Calculated properties

## Ag-doped Σ9 (221)[1$\bar{1}$0] symmetric tilt grain boundary in fcc Cu, 1.3 solutes per nm² of boundary
RPBE results
remark: the same calculation in r2SCAN missed its lab check
solute segregation energy from its most stable site in bulk Cu to the most favourable segregation site (negative for exothermic segregation): -0.19 eV